formula, symmetry, system, method, remark, surface formation energy [J/m2]
ZrTaIr2, P4/mmm, "(110) surface, 4.2 Å film", r2SCAN+SOC, -, 2.23
(10-10) RbKNaSb surface, P-3m1, 4.9 Å thin film, PBEsol, -, 0.26
(1 0 0) TiV2Mn surface, Immm, 7.3 Å thin film, r²SCAN, doubtful, 2.12
La2RhPdGe4, Amm2, "(110) surface, 7.7 Å film", r²SCAN, -, 1.18
MgIn2Ga2, P4/mbm, "(100) surface, 7.2 Å film", HSE06, doubtful: it includes the strain energy of another functional's geometry, 0.58
RuSn, Pm-3m, "(110) surface, 13.6 Å film", PBEsol, -, 1.19
(11-20) barium hexafluoroplumbate surface, R-3, 3.7 Å thin film, r²SCAN, -, 0.30
(1 0 1) Sc3Pt2In surface, P4/mmm, 6.3 Å thin film, r2SCAN+SOC, doubtful: it includes the strain energy of another functional's geometry, 1.54